Simulation summary

DFT-PBE gives triclinic Al₇As₃PSb₃ (P1, triclinic) a hole effective mass (harmonic mean over directions) of 0.225 m0. DFT-PBEsol gives a nanosheet of MoSe₂ (-0.5% in-plane biaxial strain) a lowest optical-branch frequency at the BZ center (negative for an imaginary mode) of 168.3 cm⁻¹.